DFT results

low-density a-InGaZnO4 (ρ = 4.75 g/cm³), O atom (bonded to 1 In, 1 Ga and 1 Zn; 2.88 Å from the defect) at interstitial H (charge -1; as a hydroxyl; nearest metals Zn at 2.5 Å, Zn at 2.5 Å, Zn at 3.2 Å, Ga at 3.6 Å and In at 3.6 Å)
functional: DFT-r2SCAN
remark: such values missed their lab check; a learned potential made the glass; metals trap two of the electrons, and in HSE06 such forms are almost never as stable as charge +1
C_Q(¹⁷O): 3.50 MHz
quadrupole asymmetry parameter η: 0.42

amorphous Ga2O3, O atom (neighbours Ga at 1.92 Å (which has 5 O), Ga at 1.96 Å (3 O), Ga at 2.03 Å (5 O), Ga at 2.10 Å (5 O); 3.53 Å from the defect) at an O vacancy (charge 0; the missing O was bonded to 3 Ga; nearest metals Ga at 1.2 Å, Ga at 1.9 Å, Ga at 2.5 Å, Ga at 3.3 Å and Ga at 3.4 Å)
functional: LAK on r2SCAN geometries
remark: such values missed their lab check; a learned potential made the glass; includes a lasting rearrangement of the glass
C_Q(¹⁷O): -3.76 MHz
quadrupole asymmetry parameter η: 0.87